[DFT (r2SCAN)] BaAgGa6 (P4/mmm): r2SCAN Fermi-surface spread of the superconducting gap Δk, including any spin-orbit correction = 37 %, clean-limit λL (r2SCAN, SOC-corrected where applicable) = 51 nm, clean-limit coherence length (r2SCAN, with any SOC correction) = 546 nm, product λ⟨ω²⟩ of EPC constant and mean square phonon frequency in r2SCAN, with any SOC correction = 106 meV², α²F-weighted log-average phonon energy from r2SCAN, including any correction for SOC = 10.3 meV